Computed values

* tetragonal SnIn₂ZnN₄ (I-4, no. 82), [100], [001] shear strain component = +2.25%: PET-OMat-S+D3(BJ) (machine-learned potential) strain energy Es 2.052 meV atom⁻¹, shear stress τ 1.984 GPa
* trigonal ordered Si₀.₅Sn₀.₅ (P3m1, no. 156): MS-B86bl calculated band gap 0.60 eV
* monoclinic TlBi₂O₄F (C2/m, no. 12): r²SCAN static dielectric constant ε0 39.5
* In3Al2As5 (I-4m2): MS-PBEl volume 26.6 Å³ per atom
* Pd3Au (I4/mmm), at 8 GPa: EAM (force field) volume 14.7 Å³ per atom
* cubic AlNaFr₂F₆ (Fm-3m, no. 225): LDA+SOC softest optical mode frequency at q = 0 (negative if unstable) 70.31 cm^-1
* CdHg3ZnSe5 (Imm2), at 2 GPa: r²SCAN0 calculated Eg^dir 1.413 eV
* rhombohedral ordered Ga₀.₆Al₀.₄P₀.₆Sb₀.₄ (R3m, no. 160): HSE06 calculated Eg^dir 0.397 eV
* triclinic ordered CuAl₀.₅In₀.₅Se₀.₅S₀.₅Te (P1, no. 1): PBEsol polycrystalline P-wave velocity 4.183 km s⁻¹, speed of sound (shear waves, polycrystal) 2.123 km s⁻¹, elastic Debye temperature θD 244.2 K
* rhombohedral Al₄BAs₅ (R3m, no. 160): r²SCAN ΔHf -0.39 eV per atom
* cubic AgLuFr₂Br₆ (Fm-3m, no. 225), uniaxial [110] strain of +1.5%: HSE06 calculated Eg^dir 4.583 eV
* monoclinic ordered Ti₅Al₀.₅Ga₀.₅ (C2/m, no. 12): r²SCAN+SOC density of states within about 0.4 eV of the Fermi energy 1.180 states/eV per atom